Calculated properties

| Compound | System | Functional | Remark | Result |
|---|---|---|---|---|
| β-Si3N4(0001) with 6.0 NH2 and 6.0 NH per nm² | band of the symmetric N-H stretch of weakly hydrogen-bonded NH2 bonded to Si (one mode per cell) at the reacting site after the step N-H* + SiMe3Cl → N-SiMe2Cl* + CH4, 1.5 nm² cell | DFT-PBEsol | not checked against measurements; the product may have lower forms | IR intensity per cell with the field normal to the surface 1.4 km/mol |
| P42/nmc tetragonal Hf0.75Zr0.25O2, Al on 12.5% of cation sites, compensating O vacancies on 3.12% of O sites | stress-free, one quasi-random Hf21Zr7Al4O62 cell | DFT-PBEsol | not checked against measurements; the tetragonal cell is distorted, and is tetragonal only on average | calculated band-gap energy (counting any defect levels) 3.9 eV |
| single Pd atom on freestanding graphene with a V3 defect | - | HSE06+rVV10 on r²SCAN+rVV10 geometries | the same calculation in r2SCAN+rVV10 missed its lab check | E_b at the lowest-energy site, relative to the free atom (positive = bound) 5.62 eV; lowest-energy-site energy with respect to an adatom on the pristine monolayer -4.44 eV |
| gaseous SeH(SMe) | name: hydrido(methanethiolato)selenium | ωB97M-V//ωB97X-D3(BJ) | - | S 3p character of the vertically ionized orbital 71 %; Se 4p character of the vertically ionized orbital 17 %; H 1s character of the vertically ionized orbital 8 %; root-mean-square radius of the orbital emptied on vertical ionisation 1.7 Å |
| Cu(100), with half a layer of Cl in fourfold hollows (c(2×2)) | reaction Cl* + BuSH → SBu* + HCl (BuSH = butanethiol), 1.01 nm² cell | optB88-vdW//r²SCAN+rVV10 | r2SCAN+rVV10 missed its lab check on barriers | reaction barrier from the adsorbed state 1.19 eV; E_TS relative to the separated reactants 0.66 eV |
| a-InGaZnO (In:Ga:Zn = 1:4:1) | O atom (neighbours Ga at 1.92 Å (which has 5 O), Ga at 1.95 Å (3 O), In at 2.19 Å (5 O); 2.67 Å from the defect) at an O vacancy (charge +1; the missing O was bonded to 3 Ga; nearest metals Ga at 1.8 Å, Ga at 2.4 Å, Ga at 2.8 Å, Ga at 2.9 Å and Ga at 3.1 Å) | LAK on r²SCAN geometries | not checked against measurements; a learned potential made the glass; this form is never the stable one in HSE06 | A_iso(¹⁷O) -59.5 MHz; principal value of A(¹⁷O) with the smallest magnitude -48.9 MHz; principal value of A(¹⁷O) with the second-largest magnitude -49.2 MHz; largest-magnitude ¹⁷O A-tensor principal component -80.3 MHz |
| a layer of atomic N on the Ni/Si-terminated NiSi(111) surface | axes b < a < c, 10.4 N atoms/nm² | BEEF-vdW on rescaled rev-vdW-DF2 geometries | the same calculation in rev-vdW-DF2 missed its lab check on pure metals | mean adsorption energy per N atom (N taken from gaseous NH3 minus 3/2 H2, negative if exothermic) 0.27 eV |
| gas-phase reaction between NiCl2 and CH3 yielding NiCl and CH3Cl by abstraction | - | ωB97X-D3(BJ) | - | reaction entropy change ΔS at 298 K and a pressure of 1 bar -3.1 J/(mol K); ΔZPE_rxn 18.0 kJ mol⁻¹ |